First-principles data

## HfNI* dissociation to HfN* + I* on HfN(100) (Hf/N termination)
rev-vdW-DF2 results
remark: this method missed its lab check; the program warned about an electronic state; the saddle has no imaginary mode on a rigid slab; the saddle is mainly another motion than the bond's breaking
activation energy (Ea) relative to the adsorbed reactant state: 0.46 eV

## the reaction SiH3N(CH3)2* → N(CH3)2* + SiH3* on Si-terminated ZrSi2(021) (axes c < a < b)
rev-vdW-DF2 results
remark: this method missed its lab check; the path may rise further; only an estimate, as no saddle converged
activation energy (Ea) relative to the adsorbed reactant state: 0.24 eV
transition-state energy relative to the gas-phase reactant: -0.93 eV

## CH3C(C)OH* → CH3C(C)O* + H* step on ruthenium/silicon-terminated CsCl-type RuSi(110)
optB88-vdW//rev-vdW-DF2 results
remark: the same calculation in rev-vdW-DF2 missed its lab check
activation energy (Ea) relative to the adsorbed reactant state: 0.59 eV

## reaction dmap* → CH3N(CH3)CH2C(CH3)O* + H* on Ni-terminated δ-Ni2Si(100) (axes b < a < c), dmap: 1-dimethylamino-2-propoxide
optB88-vdW//rev-vdW-DF2 results
remark: the same calculation in rev-vdW-DF2 missed its lab check
activation energy (Ea) relative to the adsorbed reactant state: 1.17 eV